DFT results

At the DFT-HSE06 level, an O vacancy with added H near the interface of orthorhombic Hf0.5Zr0.5O2(100) on amorphous SiO2 (1.8 Å beyond interface 2, inside orthorhombic Hf0.5Zr0.5O2) (remark: one site in one model; the passivant doesn't stay bonded at the defect; its depth differs with its charge; this method missed its lab check) shows a thermodynamic transition level (+3/+1) with respect to the valence band maximum of orthorhombic Hf0.5Zr0.5O2 of 3.06 eV.